First-principles data

## NbTaN in P-3m1, substitutional zirconium impurity at the niobium site (ZrNb), site fraction 1/8
rev-vdW-DF2 results
remark: doubtful: it includes the strain energy of another functional's geometry
substitution energy E_sub: -0.64 eV

## MoW5Ta2N8 in P1, substitutional carbon impurity at the nitrogen site (CN) (site 8 of 8), site fraction 1/16
DFT-HSE06 results
remark: doubtful: the cell isn't fully relaxed
N(E) within ~0.4 eV of E_F: 0.263 states/eV per atom

## HfS3 in P21/m, substitutional aluminum impurity at the hafnium site (AlHf), site fraction 1/8
rVV10 results
substitution energy E_sub: 3.45 eV

## Cu2HPS4 in P1
DFT-PBEsol results
average volume per atom: 16.3 Å^3/atom